[r²SCAN] InAlP2 (P-4m2) with Ge on 12.5% of the Al sites (1.4×10²¹ cm⁻³), ordered alloy, periodic array of neutral dopants, at the undoped r2SCAN lattice, no spin-orbit coupling (remark: not checked against measurements): calculated mean energy of the majority-spin impurity band in the gap (above the valence band edge) = 1.57 eV, calculated bottom of the majority-spin impurity band in the gap (above the valence band edge) = 1.25 eV, calculated top of the majority-spin impurity band in the gap (above the valence band edge) = 1.69 eV, filling of the majority-spin impurity band in the gap = 95 %, share on Ge of the majority-spin impurity band in the gap = 28 %, share on Ge's neighbors of the majority-spin impurity band in the gap = 43 %
[LAK on r²SCAN geometries] Si (Fd-3m) doped with 1.56 at.% substitutional Mg (7.7×10²⁰ cm⁻³), periodic dopants in the neutral charge state, lattice vectors of the r2SCAN-relaxed undoped host, spin-orbit effects omitted (remark: not checked against measurements; its carriers are neither clearly free nor bound; the valence band edge is ill-defined): calculated mean energy of the majority-spin impurity band in the gap (above the valence band edge) = 0.05 eV, calculated bottom of the majority-spin impurity band in the gap (above the valence band edge) = -0.09 eV, calculated top of the majority-spin impurity band in the gap (above the valence band edge) = 0.24 eV, filling of the majority-spin impurity band in the gap = 99 %, share on Mg of the majority-spin impurity band in the gap = 4 %, share on Mg's neighbors of the majority-spin impurity band in the gap = 28 %
[r²SCAN] AlP (space group F-43m) doped with 7.6×10²⁰ cm⁻³ Si occupying 3.12% of the P sublattice, neutral dopant in a -43m configuration, repeated periodically, cell clamped at the dopant-free r2SCAN lattice, SO coupling ignored (remark: not checked against measurements; another form is close in energy, and other methods may prefer it; its carriers are neither clearly free nor bound; the valence band edge is ill-defined): calculated mean energy of the majority-spin impurity band in the gap (above the valence band edge) = 0.10 eV, calculated bottom of the majority-spin impurity band in the gap (above the valence band edge) = -0.01 eV, calculated top of the majority-spin impurity band in the gap (above the valence band edge) = 0.21 eV, filling of the majority-spin impurity band in the gap = 97 %, share on Si of the majority-spin impurity band in the gap = 17 %, share on Si's neighbors of the majority-spin impurity band in the gap = 12 %
[r²SCAN] Ce-substituted α-Ga2O3 (R-3c) ([Ce] = 2.6×10²¹ cm⁻³, 6.25% of Ga sites), periodic dopants in the neutral charge state, lattice vectors of the r2SCAN-relaxed undoped host, spin-orbit effects omitted (remark: not checked against measurements; dopant states pin the Fermi level, so the carrier count is an estimate): calculated mean energy of the majority-spin impurity band in the gap (above the valence band edge) = 0.23 eV, calculated bottom of the majority-spin impurity band in the gap (above the valence band edge) = 0.05 eV, calculated top of the majority-spin impurity band in the gap (above the valence band edge) = 0.34 eV, filling of the majority-spin impurity band in the gap = 100 %, share on Ce of the majority-spin impurity band in the gap = 7 %, share on Ce's neighbors of the majority-spin impurity band in the gap = 45 %
[r²SCAN] R3m InGaZnO4 with 11.1% of the Ga atoms replaced by Re (1.4×10²¹ cm⁻³), crystal with separate Ga and Zn layers, neutral dopants in a periodic supercell, undoped r2SCAN lattice parameters, Cs site symmetry, without SOC (remark: not checked against measurements; another form is close in energy, and other methods may prefer it): calculated mean energy of the majority-spin impurity band in the gap (above the valence band edge) = 1.45 eV, calculated bottom of the majority-spin impurity band in the gap (above the valence band edge) = 1.21 eV, calculated top of the majority-spin impurity band in the gap (above the valence band edge) = 1.63 eV, filling of the majority-spin impurity band in the gap = 100 %, share on Re of the majority-spin impurity band in the gap = 65 %, share on Re's neighbors of the majority-spin impurity band in the gap = 21 %
[r²SCAN] In-doped ZnTe (F-43m, 6.25% of Zn sites substituted, 1.1×10²¹ cm⁻³), ordered doping with neutral centers, lattice parameters constrained to undoped r2SCAN+rVV10 values, excluding spin-orbit coupling (remark: not checked against measurements; its carriers are neither clearly free nor bound): calculated mean energy of the majority-spin impurity band in the gap (above the valence band edge) = 1.75 eV, calculated bottom of the majority-spin impurity band in the gap (above the valence band edge) = 1.41 eV, calculated top of the majority-spin impurity band in the gap (above the valence band edge) = 1.84 eV, filling of the majority-spin impurity band in the gap = 95 %, share on In of the majority-spin impurity band in the gap = 35 %, share on In's neighbors of the majority-spin impurity band in the gap = 47 %